Simulation summary

crystal & space group & case & method & remark & result \\
\hline
LuCoGe3 & I4mm & - & HSE06 & - & calculated band gap 0.0 eV \\
A15 V$_3$Ge & Pm$\bar{3}$n, #223 & under +3.6% shear between [110] and [001] & r2SCAN & - & mean distance to the nearest neighbour 2.437 Å; shortest distance from V to its first shell of neighbours 2.366 Å; longest distance from V to its first shell of neighbours 2.994 Å \\
InB$_3$AsSb$_3$ & Amm2, #38 & - & r2SCAN & doubtful & extinction coefficient at 589 nm 0.400 \\
C$_2$H$_4$N$_2$S$_2$ & P2$_1$/c, #14 & - & LDA & - & electron effective mass 1.19 m_e \\
Al$_2$PbZrO$_6$ & R3, #146 & ordered, space group R3, 54% unlike pairs & HSE06 & - & calculated band gap 4.1 eV \\
ordered Mo$_{0.75}$W$_{0.25}$O$_3$ & Cm, #8 & (001) in-plane biaxial strain of +1% & r2SCAN+rVV10 & - & volume 12 Å³/atom \\
Ag12AuSb3 & Fmm2 & - & r2SCAN & - & calculated band gap 0.0 eV \\
LuAu$_2$Sn & Fm$\bar{3}$m, #225 & - & LDA (VWN) & - & density of states within about 0.4 eV of the Fermi level 0.341 states/eV per atom \\